Simulation summary

N1 Ta2 (space group #162), interstitial P (P_{i}), P on the N site with the host atom pushed off it, p(P2) = 1 bar, assuming no compound formation
functional: PBEsol on rescaled r2SCAN geometries
remark: not checked against measurements; the lowest interstitial has a host atom off its site, which may take a high barrier to reach; in the undisturbed crystal it would dissolve less, bind to vacancies more strongly and perhaps move faster
log10 of the solubility in P atoms per host atom (100 °C): -21.0
log10 of the solubility in P atoms per host atom (400 °C): -13.9
log10 of the solubility in P atoms per host atom (800 °C): -10.5

C1 Ti1 (space group #225), interstitial P (P_{i}), P on the C site with the host atom pushed off it, p(PH3) = p(H2) = 1 bar, assuming no compound formation
functional: RPBE on rescaled r2SCAN geometries
remark: not checked against measurements; the lowest interstitial has a host atom off its site, which may take a high barrier to reach; in the undisturbed crystal it would dissolve less, bind to vacancies more strongly and perhaps move faster
log10 of the solubility in P atoms per host atom (100 °C): -52.0
log10 of the solubility in P atoms per host atom (400 °C): -28.2
log10 of the solubility in P atoms per host atom (800 °C): -17.0